At the DFT-r2SCAN level, the (001) surface of AcPt2Si2 (P4/nmm) shows a surface energy per unit area of 1.25 J m-2.

At the DFT-PBE level, the (0001) surface of KZnSb (P63/mmc) shows a surface energy per unit area of 0.33 J m-2.

At the r2SCAN+rVV10 level, Ra3BiBO3(101) (Pmn2_1, No. 31) shows a surface energy per unit area of 0.47 J m-2.

At the DFT-PBE level, SrAg2Ge2(112) (I4/mmm, No. 139) shows a surface energy per unit area of 0.67 J m-2.

At the r2SCAN+rVV10 level, the (0001) surface of PbO2 (P-3m1) shows a surface energy per unit area of 0.19 J m-2.

According to DFT-r2SCAN, CaGa4(010) (C2/m, No. 12) (terminated at a different atomic plane) has a surface energy per unit area of 0.97 J m-2.

At the DFT-r2SCAN level, BaAg2Ge2(110) (I4/mmm, No. 139) shows a surface energy per unit area of 0.76 J m-2.

At the DFT-r2SCAN level, YNiRuGe2(105) (I-4m2, No. 119) (without spin polarization) shows a surface energy per unit area of 1.40 J m-2.

At the r2SCAN+rVV10 level, La2O2Te(001) (I4/mmm, No. 139) shows a surface energy per unit area of 0.88 J m-2.

According to DFT-PBE, cubic fluorite SnO2(311) has a surface energy per unit area of 0.54 J m-2.

At the r2SCAN+rVV10 level, inverse perovskite La3SnN(100) shows a surface energy per unit area of 0.97 J m-2.

According to DFT-r2SCAN, B19 WIr(001) (Pmma, No. 51) has a surface energy per unit area of 2.69 J m-2.

At the DFT-r2SCAN level, face-centered cubic Pb(100) shows a surface energy per unit area of 0.31 J m-2. When Pb (fcc, Fm-3m) is measured, the mean surface energy is 0.61 J/m² (value for 0 K).

According to DFT-PBE, the (100) surface of PtHg (P4/mmm) has a surface energy per unit area of 0.71 J m-2.

At the r2SCAN+rVV10 level, Li2PdSb(110) (F-43m, No. 216) shows a surface energy per unit area of 0.93 J m-2.

According to DFT-r2SCAN, the (112) surface of TaAs (I41md) has a surface energy per unit area of 2.01 J m-2.

According to DFT-PBE, the (111) surface of BaAl2 (Fd-3m) has a surface energy per unit area of 0.51 J m-2.

According to r2SCAN+rVV10, ε-TiH2(112) (I4/mmm, No. 139) has a surface energy per unit area of 1.94 J m-2.

At the r2SCAN+rVV10 level, HfBePb(010) (Cmcm, No. 63) shows a surface energy per unit area of 0.54 J m-2.

At the r2SCAN+rVV10 level, the (10-10) surface of MgGeTe2 (P-3m1) shows a surface energy per unit area of 0.44 J m-2.

At the DFT-r2SCAN level, AuZr3N2(001) (Cmcm, No. 63) shows a surface energy per unit area of 1.69 J m-2.

According to DFT-r2SCAN, LiPdH(110) (P4/mmm, No. 123) has a surface energy per unit area of 0.87 J m-2.

At the DFT-r2SCAN level, Ca2PdPt(110) (Fm-3m, No. 225) shows a surface energy per unit area of 0.86 J m-2.

At the DFT-r2SCAN level, Mo6SbS8(2-1-13) (R-3, No. 148) (remark: perhaps lowered by a distortion) shows a surface energy per unit area of 0.51 J m-2.